| crystal | symmetry | theory | result |
|---|---|---|---|
| W2Cr5 | C2/m | PBEsol | density of electronic states g(E) within roughly 0.2 eV on either side of the Fermi level 0.702 states/eV per atom; Voigt–Reuss–Hill shear modulus 131.7 GPa; E_Hill 342.5 GPa; polycrystalline Poisson's ratio ν (Hill average) 0.300; longitudinal acoustic velocity (polycrystalline average) 6.250 km s⁻¹; aggregate shear-wave velocity V_S 3.340 km s⁻¹ |
| NaLi₃Nb₄O₁₂ | #146 | SevenNet-l3i5 (machine-learned potential) | ΔH_f -2.45 eV/atom |